Calculated properties

Within DFT-r2SCAN, GaB (R3m) is found to have a calculated band gap E_g of 0.00 eV.